{"compound": "Mn2Al", "space_group": "I4/mmm", "method": "r2SCAN", "net moment [μB per atom]": 0.0}
{"compound": "NdPdSb", "space_group": "P6_3/mmc", "method": "r2SCAN", "remark": "4f moments left out", "net moment [μB per atom]": 0.0}